Computed values

vapor-phase conversion of RhCl(CO) into RhH(OH)Cl(CO) via H2O oxidative addition
functional: transition-state theory with Eckart tunneling on ωB97M-V//ωB97X-D3(BJ)
remark: this method missed its lab check on rates; needs a change of spin, so may be far slower; may be far slower at low pressure
log10 of the high-pressure-limit rate constant (cm³ molecule⁻¹ s⁻¹) for the singlet pathway at 100 °C: -21.7
log10 of the high-pressure-limit rate constant (cm³ molecule⁻¹ s⁻¹) for the singlet pathway at 200 °C: -19.8
log10 of the high-pressure-limit rate constant (cm³ molecule⁻¹ s⁻¹) for the singlet pathway at 300 °C: -18.5
log10 of the high-pressure-limit rate constant (cm³ molecule⁻¹ s⁻¹) for the singlet pathway at 400 °C: -17.6

the gas-phase addition CrO2Cl2 + CH3OH → CrO(CH3O)(OH)Cl2
functional: transition-state theory with Eckart tunneling on PW6B95-D3(BJ)//ωB97X-D3(BJ)
remark: not checked against measurements; may be far slower at low pressure
log10(k∞/cm³ molecule⁻¹ s⁻¹) at 100 °C: -32.0
log10(k∞/cm³ molecule⁻¹ s⁻¹) at 200 °C: -28.4
log10(k∞/cm³ molecule⁻¹ s⁻¹) at 300 °C: -25.9
log10(k∞/cm³ molecule⁻¹ s⁻¹) at 400 °C: -24.2